crystal & symmetry & theory & result \\
\hline
K$_{2}$LiRhH$_{6}$ & P-3m1, #164 & r2SCAN shifted to the HSE06 gap & energy at which direct absorption first reaches 1 per micrometre 4.68 eV; theoretical absorption threshold measured from the band-gap energy 0.22 eV; energy at which direct absorption first reaches 10 per micrometre 5.36 eV; absorption coefficient at 589 nm from direct transitions 0.00 per μm; ideal PCE at 0.5 μm absorber thickness (direct transitions only) 0.0 % \\
NbRh2 & Pnma & r2SCAN & colour parameter L* 81; a* value 0.00; b* value -1; C* (CIELAB color) 1 \\